Crystal  Symmetry  System  Functional  Result  measured
ordered Si0.5Sn0.5  P6_3mc  -  HSE06  calculated bandgap 0.75 eV  -
thortveitite-type In2Ge2O7  -  -  LDA  calculated bandgap 1.95 eV  band gap = 4.43 eV
Rb2WCl6  Fm-3m  constrained to the Cs2WCl6 lattice  SevenNet-l3i5 (machine-learned potential)  G_VRH 2.47 GPa; Hill-averaged Young's modulus 6.54 GPa; C11 8.36 GPa; C12 5.06 GPa; C44 3.24 GPa; ν_H 0.323  -
Ba2LaNbO6  C2/m  -2% (001) biaxial strain  PBEsol  energy relative to the unstrained structure 7.407 meV/atom; average in-plane stress (σ_xx + σ_yy)/2 (tensile > 0) -3.625 GPa  -